{"compound": "TiSiC2", "space_group": "R3m", "system": "(11-20) slab, 4.8 Å thick layer", "method": "PBEsol", "surface energy γ [J m⁻²]": 2.3}
{"compound": "CdGeO3", "space_group": "R-3c", "system": "(11-20) slab, 5.3 Å thick layer", "method": "PET-OMAD-S (machine-learned potential)", "surface energy γ [J m⁻²]": 0.7}